Q: What does r²SCAN+rVV10 give for NdKTe2 (space group R-3m, rhombohedral)?
A: The calculated density is 4.94 g/cc and the energy above the convex hull of competing phases is -133 meV/atom.

Q: What does r2SCAN give for AlAu3Cu4 (space group Immm, orthorhombic)?
A: The transport spin polarization (negative if minority spins dominate) is 0.00 %, the ħω_p (minimum over directions) is 5.53 eV, the intraband plasma frequency maximised over crystal directions is 7.06 eV, the ρλ figure of merit is 12.1 10⁻¹⁶ Ω m², the ρ_0λ along the optimal transport axis is 10.3 10⁻¹⁶ Ω m² and the highest ρλ among the transport axes is 16.0 10⁻¹⁶ Ω m².